Task: estimate the HSE06 result for interstitial Na in alpha-quartz SiO2 (P3221) (charge 0, spin 1/2, about C1 symmetry, nucleus: O with 2 Si at 1.59 to 1.69 Å, 1.69 Å from the atom with the most spin) (remark: this charge is never the stable one).
Answer: ¹⁷O A_iso -133 MHz, A_dip(¹⁷O) (A∥ = A_iso + 2A_dip) -16.4 MHz, CQ(¹⁷O) -4.29 MHz, EFG asymmetry parameter η 0.63, Voronoi atomic spin population ρ 0.117 electrons and s-projected spin magnetization within the atom's PAW sphere 0.014 electrons

Task: estimate the harmonic transition-state theory on RPBE//rev-vdW-DF2 result for SiF4(ads) → SiF3(ads) + F(ads) on the Ir(211) surface (remark: the reactant is unbound in this method, so this means little).
Answer: log10 kf(200 °C) in s⁻¹ 1.8, log10 kf(300 °C) in s⁻¹ 3.6 and log10 kf(400 °C) in s⁻¹ 4.8

Task: estimate the r2SCAN-D4/SMD//B3LYP-D4 result for the aqueous cleavage of the Ge-H bond of Ge(GeH3)2F-H (a cluster model of germanium) by water (3 further explicit waters, in pure water, associative path) (remark: this method missed its lab check; the change with temperature is unreliable; ωB97M-V's barriers for Ge and SiGe are far above those from measured etch rates).
Answer: log10 k (Eyring, per bond, k in s⁻¹, 80 °C, pure water) -5.2 and log10 k (Eyring, per bond, k in s⁻¹, 160 °C, pure water) -3.5

Q: What does r2SCAN+rVV10 give for a Cl atom (bonded to Si; one of 3 alike) of intact adsorbed SiCl4 on (2×2)-O_hcp/Ru(0001) at θ_O = 0.25 (coverage 0.99 per nm²) (remark: at best metastable, as a reacted form is lower)?
A: The d(Cl–Si) is 2.01 angstrom and the height above the topmost non-hydrogen atom of the adsorbate-free surface is 2.6 angstrom.

Task: estimate the RPBE//rev-vdW-DF2 result for adsorbed Ti(CH3)Cl2 on Si–Ti-terminated C54-TiSi2(131) (lattice constants ordered a < b < c) (remark: the same calculation in rev-vdW-DF2 missed its lab check).
Answer: formation energy referenced to solid Ti and gas-phase CH4, HCl and H2 -3.83 eV

Task: estimate the RPBE result for substitutional Al on the Au sublattice paired with a single Au vacancy in AuAl2 (Fm-3m, #225) (remark: the same calculation in r2SCAN missed its lab check on diffusion in compounds).
Answer: effective energy of formation of the defect at 300 °C, stoichiometric crystal 2.94 eV

Task: estimate the detailed balance with unit sticking on RPBE//rev-vdW-DF2 result for atomic fluorine adsorbed on Ti5Si3(0001) exposing both Si and Ti atoms (remark: the same calculation in rev-vdW-DF2 missed its lab check on binding energies; its magnetic state may differ from rev-vdW-DF2's; the program warned about an electronic state).
Answer: log10 of the desorption rate constant in s⁻¹ at 200 °C -46.4, log10 of the desorption rate constant in s⁻¹ at 300 °C -35.7 and log10 of the desorption rate constant in s⁻¹ at 400 °C -28.2

Task: estimate the LC-ωPBE-D3(BJ)/SMD//B3LYP-D4 result for Si–C bond cleavage in the SiC or SiCO cluster model Si(OH)F2-CH2SiH3 by HF in aqueous solution (3 further explicit waters, etchant at 1 mol/L, associative path) (remark: this method missed its lab check; the change with temperature is unreliable).
Answer: log10 of the per-bond transition state theory rate in s⁻¹ at 80 °C in 1 M etchant -10.4

Task: estimate the harmonic transition-state theory on rev-vdW-DF2 result for the reaction Mo(PhEt)2* → Mo(cyclo[C(CHCH3)CHCHCHCHCH])(PhEt)* + H* on Mo(110) precovered with 4.6 CN per nm² (1.75 nm² cell, PhEt: ethylbenzene) (remark: this method missed its lab check on clean surfaces' barriers).
Answer: log10 kf(200 °C) in s⁻¹ 8.6, log10 kf(300 °C) in s⁻¹ 9.3, log10 kf(400 °C) in s⁻¹ 9.9 and log10 of the site-normalized backward rate constant in s⁻¹ at unit coverages, 300 °C 4.7

Q: What does ωB97M-V//ωB97X-D3(BJ) give for the gas-phase dissociation MoOCl2⁺ → MoCl2 + O⁺ (remark: not checked against measurements)?
A: The dissociation energy (T = 0 K) is 10.97 eV.

Task: estimate the rev-vdW-DF2 result for the WO2(C2H5)Cl/W(110) adsorption system (remark: some starts fell apart, so it may be short-lived).
Answer: total net Bader charge summed over the adsorbate atoms -1.39 e, change in work function due to adsorption of one adsorbate per 1.14 nm² -0.10 eV and ω_max of the adsorbate (harmonic) 2998 cm⁻¹

Task: estimate the r2SCAN on r2SCAN+rVV10 geometries result for an S atom (bonded to N of the surface; accepting 2 H bonds from N) of adsorbed atomic S on NH2- and NH-covered beta-phase Si3N4(0001) (6.0 and 6.0 per nm², respectively) (coverage 0.67 per nm²) (remark: at best metastable, as a reacted form is lower).
Answer: ground-state partial charge on S from Bader analysis -0.31 e, final-state Bader charge of S, including the core-hole charge 0.09 e and Bader electrons gained by the adsorbate upon core-hole creation (overestimates the charge transfer) 0.59

Task: estimate the r²SCAN result for an O atom (bonded to 1 In, 1 Ga and 1 Zn; 2.95 Å from the defect) (the lower in shift of 2 such) at an O vacancy holding one H (charge +1; as H on metal; the missing O was bonded to 2 In, 1 Ga and 1 Zn; nearest metals Ga at 1.7 Å, In at 2.1 Å, In at 2.6 Å, Zn at 2.6 Å and Ga at 3.7 Å) in amorphous In-Ga-Zn-O (In:Ga:Zn = 1:3:2) (remark: not checked against measurements; a learned potential made the glass; without the cell's charged background, about 0.2 eV higher per unit of positive charge; with the core hole its sign may differ).
Answer: initial-state O 1s core-level shift (CLS) from the mean O binding energy in the defect-free film 0.09 eV and O 1s BE shift (initial state only, same atom, defective minus pristine) 0.14 eV

Task: estimate the HSE06+D3(BJ)//r2SCAN+rVV10 result for the clean α-Al2O3(0001) surface with an adsorbed Zn_2 cluster (lowest form found, unreacted with the surface) (remark: the same calculation in r2SCAN+rVV10 missed its lab check; a much lower form may have been missed; the program warned about an electronic state).
Answer: energy gain per atom on clustering of isolated adatoms (positive if clustering is favorable) 0.21 eV and binding energy of one atom to the rest of the adsorbed cluster, relative to an isolated adatom (positive if bound) 0.42 eV

Q: What does B2GP-PLYP-D3(BJ)//ωB97X-D3(BJ) give for gaseous Mo(C4H6)(CO)2 (name: (butadiene)dicarbonylmolybdenum) (remark: not checked against measurements)?
A: The vertical ionization potential is 7.48 eV, the vertical electron affinity is 1.15 eV, the adiabatic electron affinity is 1.41 eV and the anion vertical electron detachment energy (VEDE) is 1.78 eV.

Q: What does r²SCAN give for HfO2 (P21/c, #14) (baddeleyite structure, axes a < b < c, β = 100°, in tension along [010], other stresses relaxed)?
A: The transverse strain along [100] at 1% tensile strain is -0.4 %, the transverse strain along [100] at 2.5% tensile strain is -1.1 %, the transverse strain along [100] at 5% tensile strain is -2.2 %, the transverse strain along [100] at 7.5% tensile strain is -3.2 %, the transverse strain along [100] at 8.8% tensile strain is -3.6 % and the transverse strain along [100] at 10% tensile strain is -4.0 %.

Task: estimate the optB88-vdW//rev-vdW-DF2 result for cyclo[CH(SiI3)CHCHCHCH]* on Si-terminated CoSi2(111) (remark: the same calculation in rev-vdW-DF2 missed its lab check).
Answer: binding energy to the surface (negative if bound) -1.22 eV and ΔEf [HI(g)/SiH4(g)/CH4(g)/H2(g) reference] 2.49 eV

Q: What does ωB97M-V//ωB97X-D3(BJ) give for the gas-phase dissociative ionization e⁻ + SnH2(py) → SnH(py)⁺ + H + 2 e⁻ (py: pyridine) (remark: not checked against measurements)?
A: The reaction threshold energy from thermochemistry at 0 K is 8.37 eV.

Q: What does transition-state theory on ωB97M(2)//PBE0-D3(BJ) with Lindemann falloff give for the gas-phase reaction Al(CH2CHCH2)I2 → Al(CH2CHCH)I + HI (remark: the same calculation in ωB97M-V missed its lab check on main-group rates; the saddle lies below the separated products)?
A: The common logarithm of the gas-phase rate coefficient in s⁻¹ at 300 °C, N2 pressure 100 Pa is -7.1.

Task: estimate the r2SCAN-D4//ωB97X-D3(BJ) result for the removal of one fluorine atom from an isolated SiF2(OSiH3) molecule to leave SiF(OSiH3) (remark: not checked against measurements).
Answer: bond strength (BDE, 0 K) 4.84 eV

Q: What does ωB97M-V/C-PCM//B3LYP-D4 give for the aqueous cleavage of the Si-O bond of Si(C2H5)(OH)2-OSiH3 (a cluster model of a low-k film or a silane's monolayer) by F⁻ (3 further explicit waters, etchant at 1 mol/L, associative path) (remark: this method missed its lab check)?
A: The Gibbs energy change ΔG for forming the prereaction complex from the separated reactants at 25 °C is 17.1 kJ/mol, the relative Gibbs energy of TS1 (Si-F formation, 25 °C, separated reactants taken as zero) is 55.7 kJ/mol, the Gibbs free energy of the intermediate (adduct) relative to the separated reactants at 25 °C is 41.7 kJ/mol, the ΔG of TS2 vs. separated reactants (Si–O cleavage, 25 °C) is 64.7 kJ/mol and the relative Gibbs energy of the post-reaction complex (25 °C, separated reactants as zero) is 29.2 kJ/mol.

Task: estimate the ωB97M-V/SMD//B3LYP-D4 result for the aqueous cleavage of the Si-N bond of Si(NHSiH3)(NH2)2-NHSiH3 (a cluster model of silicon nitride) by H3PO4 (3 further explicit waters, etchant at 1 mol/L, associative path) (remark: this method missed its lab check; the change with temperature is unreliable; probably overstates the barrier, as another protonated group would leave first; ωB97M-V's Si-N barriers are far below those from measured etch rates).
Answer: ΔG‡ at 80 °C (maximum rise in G from the reactants or any prior on- or off-path minimum) 56.1 kJ/mol, log10 of the per-bond transition state theory rate in s⁻¹ at 80 °C in 1 M etchant 4.6, ΔG‡ at 160 °C (maximum rise in G from the reactants or any prior on- or off-path minimum) 59.1 kJ/mol and log10 of the per-bond transition state theory rate in s⁻¹ at 160 °C in 1 M etchant 5.8

Q: What does HSE06 on r2SCAN geometries give for a Zn atom (bonded to 4 O; 3.62 Å from the defect) at interstitial H (charge -1; as H on metal; nearest metals Zn at 1.7 Å, In at 1.9 Å, Zn at 2.8 Å, Zn at 2.9 Å and Zn at 3.2 Å) in amorphous In-Ga-Zn oxide (In:Ga:Zn = 1:3:6) (remark: such values missed their lab check; a learned potential made the glass; usually not the lowest form at this charge)?
A: The C_Q (e²qQ/h) of ⁶⁷Zn is -26.4 MHz.

Q: What does PW6B95-D3(BJ)//ωB97X-D3(BJ) give for the reaction of Zn(C2H5)2 with HCOOH to form Zn(C2H5)(HCOO) and C2H6 in the gas phase?
A: The reaction enthalpy ΔHr (298 K) is -140.0 kJ/mol.

Q: What does PBEsol at r2SCAN's lattice give for Zn_Si-H_i in Si (charge 0, C1 but nearly Cs symmetry, local vibrational mode: the highest of 2, mainly a stretch of Si-H) (remark: rough, as the stretch pulls hard on its neighbours)?
A: The harmonic mode frequency ω (64-site supercell, Brillouin zone sampled at one point) is 1873 cm⁻¹.

Task: estimate the vdW-DF2 result for SiH3(NMe2) adsorbed on bare NiAl(110) (coverage 1.08 per nm², intact) (remark: the same calculation in r2SCAN+rVV10 missed its lab check).
Answer: ΔE_ads (negative means binding) -0.27 eV

Q: What does TASK give for a Si vacancy near the interface of SiO2 on 4H-SiC(11-20) (2.2 Å into the 4H-SiC from interface 2, at a site bonded to 4 C) (remark: one site in one model; a metastable level in HSE06; the defect moves or rebonds away from this site; includes a wider rearrangement of the stack; the same calculation in HSE06 missed its lab check)?
A: The E(+1/0) − EV in terms of the 4H-SiC valence band edge is 2.20 eV and the E(0/-1) − EV in terms of the 4H-SiC valence band edge is 2.11 eV.

Q: What does PBE0-D3(BJ)//ωB97X-D3(BJ) give for the dissociative attachment process e + CdBr2 → Br + CdBr⁻ in the gas phase (remark: not checked against measurements)?
A: The reaction threshold energy from thermochemistry at 0 K is 1.10 eV.

Task: estimate the r2SCAN-D4//ωB97X-D3(BJ) result for gaseous ZrCp(NMe2)3 (name: (cyclopentadienyl)tris(dimethylamido)zirconium) (remark: not checked against measurements).
Answer: vertical ionization potential 6.54 eV and IE_ad 6.37 eV

Task: estimate the unimolecular rate theory on ωB97M-V//PBE0-D3(BJ) result for gaseous AlH2(EtCp) (10 Pa in 100 Pa of N2) (remark: this method missed its lab check on main-group rates).
Answer: upper-limit log10 k_tot (k_tot in s⁻¹), single-step unimolecular dissociation, all channels, 100 °C -16.4, upper-limit log10 k_tot (k_tot in s⁻¹), single-step unimolecular dissociation, all channels, 200 °C -10.1, upper-limit log10 k_tot (k_tot in s⁻¹), single-step unimolecular dissociation, all channels, 300 °C -6.0, upper-limit log10 k_tot (k_tot in s⁻¹), single-step unimolecular dissociation, all channels, 400 °C -3.1 and temperature at which the upper bound on the total single-step unimolecular decomposition rate constant reaches 0.01 s⁻¹ 450 °C

Q: What does ωB97M-V//ωB97X-D3(BJ) give for WHCl3⁻(g) → WHCl2⁻(g) + Cl(g) (remark: not checked against measurements)?
A: The dissociation energy (T = 0 K) is 4.43 eV.

Q: What does r²SCAN give for P occupying a Sc site at the coincidence-site-lattice Σ3 (112)[1-10] symmetric tilt boundary in L1_2 Al3Sc (substituting on the most compressed Sc site, one solute atom per 1.64 nm²) (remark: not checked against measurements; the solute relaxes over 1 Å off that site)?
A: The E_seg vs. substitutional solute in bulk Al3Sc (E_seg < 0: segregation favored) is -1.05 eV.